Computed values

DFT (PBEsol) run on Ni3CdInS2 (R-3m) finished: formation enthalpy = -0.4 eV atom⁻¹
r²SCAN+rVV10 run on ordered Ba0.5Sr0.5Hf0.5Zr0.5O3 (P4mm) finished: formation enthalpy = -3.7 eV atom⁻¹